{"compound": "orthorhombic Ti2Ga3B", "space_group": "Imm2", "method": "r2SCAN+D3(BJ)", "remark": "doubtful: the cell and its end members may not have kept one structure", "energy of mixing ΔE_mix (reference states: TiB2 and TiGa2, both in space group P6/mmm) [meV/atom]": 307.2}
{"compound": "Ti2GaB3", "space_group": "Imm2", "method": "r2SCAN+D3(BJ)", "remark": "doubtful: the cell and its end members may not have kept one structure", "energy of mixing ΔE_mix (reference states: TiB2 and TiGa2, both in space group P6/mmm) [meV/atom]": 321.1}